Task: estimate the r2SCAN+rVV10 result for the reaction C2H5S2* + H* → ethanedithiol at a full inhibitor layer of 1,2-ethanedithiol (bound by ethanedithiol + OH* → C2H5S2* + H2O; 3.3 per nm²) on amorphous HfO2 with 6.7 OH per nm² (1.19 nm² cell) (remark: one patch of a glass that a learned potential made).
Answer: d_TS(H–S) of the bond formed in the reaction 1.56 Å, d_TS(O–H) of the bond cleaved in the reaction 1.38 Å, shorter of the two scissile sulfur–hafnium bond distances at the transition state 2.99 Å, sulfur–hafnium distance in the transition state for the longer of the two such bonds broken in the reaction 3.02 Å, lower bound on the saddle-point imaginary frequency 798 1/cm and zero-point correction to the energy barrier (ΔZPE‡) -0.16 eV

Task: estimate the r2SCAN+rVV10 result for HfCl4 adsorbed on a full inhibitor layer of aniline (bound by aniline → C6H6N* + ½ H2; 3.5 per nm²), less one molecule per cell, on W(110) with a (2×1) overlayer of 0.5 ML O in threefold hollow sites (A = 1.70 nm² per cell) (remark: not checked against measurements; the inhibitors move aside, over an unknown barrier).
Answer: molecular E_ads, negative for exothermic adsorption -0.90 eV

Q: What does transition-state theory on optB88-vdW//r2SCAN+rVV10 give for the reaction RuCpEt(CO)2 → Ru(C5H5)(CO)2* + Et* (RuCpEt(CO)2 = dicarbonyl(cyclopentadienyl)(ethyl)ruthenium) at a full inhibitor layer of aniline (bound by aniline → C6H6N* + ½ H2; 4.5 per nm²) on bare TiN(100) (1.78 nm² cell, gas at 10 Pa) (remark: not checked against measurements; from a constrained structure, not a true saddle; the inhibitors move aside, over an unknown barrier; with estimated vibrations)?
A: The log10[k(250 °C)/s⁻¹] for the adsorbed precursor state reacting is -28.5.

Task: estimate the r2SCAN+rVV10 result for tris(dimethylamino)silane adsorbed on a full inhibitor layer of aniline (bound by aniline → C6H6N* + ½ H2; 5.4 per nm²) on bare Cu(111) surface (A = 1.48 nm² per cell) (remark: not checked against measurements).
Answer: molecular E_ads, negative for exothermic adsorption -0.44 eV

Task: estimate the transition-state theory on ωB97M-V//r2SCAN+rVV10 result for the reaction Si-H* + Hf(MeCp)2Me(OMe) → Si-Hf(MeCp)2Me* + MeOH (Hf(MeCp)2Me(OMe) = methoxo(methyl)bis(methylcyclopentadienyl)hafnium) on H/Si(110) (1 H on each first-layer Si) (surface cell area 1.25 nm², p = 10 Pa) (remark: r2SCAN+rVV10 missed its lab check on sticking probabilities; a lower path may exist; the saddle may be that of another motion; with estimated vibrations).
Answer: log₁₀ of the net reaction rate per surface site (s⁻¹) at 150 °C, side reactions ignored -21.9, log₁₀ of the net reaction rate per surface site (s⁻¹) at 250 °C, side reactions ignored -18.2, log₁₀ of the net reaction rate per surface site (s⁻¹) at 350 °C, side reactions ignored -15.6 and log₁₀ of the net reaction rate per surface site (s⁻¹) at 450 °C, side reactions ignored -13.8

Q: What does transition-state theory on HSE06-D3(BJ)//r2SCAN+rVV10 give for the reaction O-H* + Ru(EtCp)2 → O-Ru(EtCp)* + EtCpH (Ru(EtCp)2 = bis(ethylcyclopentadienyl)ruthenium) at a full inhibitor layer of phenylphosphonic acid (bound by PhPO3H2 + OH* → PC6H6O3* + H2O; 3.4 per nm²), less one molecule per cell, on amorphous SiO2 with 4.1 OH/nm² (surface cell area 1.45 nm², p = 10 Pa) (remark: not checked against measurements; from a constrained structure, not a true saddle; one patch of a glass that a learned potential made; the separated products may be too high; the slab has a lower form; with estimated vibrations)?
A: The log₁₀ of the net reaction rate per surface site (s⁻¹) at 150 °C, side reactions ignored is -25.3, the log₁₀ of the net reaction rate per surface site (s⁻¹) at 250 °C, side reactions ignored is -21.1 and the log₁₀ of the net reaction rate per surface site (s⁻¹) at 350 °C, side reactions ignored is -18.3.

Task: estimate the optB88-vdW//r2SCAN+rVV10 result for tetrakis(dimethylamido)hafnium adsorbed on a full inhibitor layer of diethyl disulfide (bound by Et2S2 → 2 C2H5S*; 2.5 per nm²) on bare Ru(0001) (1.57 nm² cell) (remark: not checked against measurements).
Answer: molecular E_ads, negative for exothermic adsorption -0.88 eV

Q: What does transition-state theory on rev-vdW-DF2//r2SCAN+rVV10 give for MoF6 adsorbed on bare NiAl(110) (0.92 nm² cell) (remark: not checked against measurements; the adsorbed molecule has a nearly broken bond)?
A: The Arrhenius desorption activation energy of the intact molecule at 250 °C is 2.48 eV, the log10 of the molecular desorption rate constant in s⁻¹ at 150 °C is -12.4, the log10 of the molecular desorption rate constant in s⁻¹ at 250 °C is -6.8, the log10 of the molecular desorption rate constant in s⁻¹ at 350 °C is -3.0 and the log10 of the molecular desorption rate constant in s⁻¹ at 450 °C is -0.2.

Task: estimate the transition-state theory on r2SCAN+rVV10 result for the reaction MoO2Cl2 → MoO2Cl* + Cl* at a full inhibitor layer of 1,3-diisopropylimidazol-2-ylidene (bound by IiPr → C9H15N2* + ½ H2; 2.0 per nm²), less one molecule per cell, on bare Mo(110) (1.54 nm² cell, gas at 10 Pa) (remark: not checked against measurements; an upper limit; with estimated vibrations).
Answer: log₁₀ of the net reaction rate per surface site (s⁻¹) at 250 °C, side reactions ignored 4.2, log₁₀ of the net reaction rate per surface site (s⁻¹) at 400 °C, side reactions ignored 4.2 and log₁₀ of the net reaction rate per surface site (s⁻¹) at 550 °C, side reactions ignored 4.1

Task: estimate the optB88-vdW//r2SCAN+rVV10 result for the reaction C5H13O3Si* + H2 → C5H14O3Si + H* at a full inhibitor layer of trimethoxy(propyl)silane (bound by Si(nPr)(OMe)3 + H* → SiC5H13O2* + CH4O; 2.0 per nm²) on amorphous WO3 surface bearing 4.1 OH groups per square nanometer, a model of the native oxide on W metal (A = 1.46 nm² per cell) (remark: r2SCAN+rVV10 missed its lab check on layers' densities and losses; one patch of a glass that a learned potential made; the reference surface relaxed to a lower form).
Answer: saddle-point energy relative to the isolated reactants 2.03 eV, reaction energy to the adsorbed products, relative to the separated reactants 1.51 eV, overall energy change of reaction from isolated reactants to isolated products 2.54 eV and desorption energy E_des of the gas-phase product 1.03 eV